Compound	Symmetry	Functional	a [angstrom]	Unit-cell edge length c [angstrom]
Ta2WRu9	P4/mmm	r2SCAN meta-GGA	3.857	11.59